Calculated properties

RaRuF6 (R-3m) | r²SCAN | average QTAIM atomic volume of Ra 26.4 Å³ | average QTAIM atomic volume of Ru 10.4 Å³ | average QTAIM atomic volume of F 14.4 Å³
Ba6AgIn5 (Cmmm) | r²SCAN | average QTAIM atomic volume of Ba 31.3 Å³ | average QTAIM atomic volume of Ag 40.4 Å³ | average QTAIM atomic volume of In 45.6 Å³
LaAg7Ga5 (Imm2) | r²SCAN | average QTAIM atomic volume of La 22.3 Å³ | average QTAIM atomic volume of Ag 18.9 Å³ | average QTAIM atomic volume of Ga 16.1 Å³
Ca3Rh6Ge5 (Pmmn) | r²SCAN | average QTAIM atomic volume of Ca 13.1 Å³ | average QTAIM atomic volume of Rh 20.2 Å³ | average QTAIM atomic volume of Ge 18.1 Å³
YIr3P (I4mm) | r²SCAN | average QTAIM atomic volume of Y 13.7 Å³ | average QTAIM atomic volume of Ir 18.9 Å³ | average QTAIM atomic volume of P 12.5 Å³
CuZnRuO4 (Imma) | r2SCAN+U | average QTAIM atomic volume of Cu 9.3 Å³ | average QTAIM atomic volume of Zn 10.8 Å³ | average QTAIM atomic volume of Ru 10.4 Å³ | average QTAIM atomic volume of O 11.5 Å³
KHgSb (P6_3/mmc) | r2SCAN+rVV10 | average QTAIM atomic volume of K 22.4 Å³ | average QTAIM atomic volume of Hg 34.4 Å³ | average QTAIM atomic volume of Sb 43.3 Å³
Rh5B4 (P6_3/mmc) | r²SCAN | average QTAIM atomic volume of Rh 14.2 Å³ | average QTAIM atomic volume of B 6.5 Å³
C12H14N4O4 (Fdd2) | r2SCAN+rVV10 | average QTAIM atomic volume of C 9.6 Å³ | average QTAIM atomic volume of H 4.2 Å³ | average QTAIM atomic volume of O 17.4 Å³ | average QTAIM atomic volume of N 13.7 Å³
LaRuGe (I4/mmm) | r²SCAN | average QTAIM atomic volume of La 24.6 Å³ | average QTAIM atomic volume of Ru 18.4 Å³ | average QTAIM atomic volume of Ge 24.2 Å³
Ag6AuIn (P4/mmm) | r²SCAN | average QTAIM atomic volume of Ag 17.4 Å³ | average QTAIM atomic volume of Au 20.2 Å³ | average QTAIM atomic volume of In 18.1 Å³
Nb4FeGa (P4/mcc) | r²SCAN | average QTAIM atomic volume of Nb 16.9 Å³ | average QTAIM atomic volume of Fe 15.0 Å³ | average QTAIM atomic volume of Ga 17.2 Å³